Calculated properties

crystal & case & theory & remark & mid-film polar off-centering as a proportion of bulk, measured along the bulk off-centering direction [%] & magnitude of the in-plane relative cation–anion displacement in the middle of the slab [Å] & magnitude of the out-of-plane cation–anion polar displacement at the film center [Å] \\
\hline
free-standing (010) slab of polar orthorhombic (Pca21) ZrO2 with 6 cation layers & polar axis c, at +1.5% biaxial strain, bare & r2SCAN+rVV10 & not checked against measurements; it may have no barrier to the lower form; only metastable & 118 & 0.324 & 0.000 \\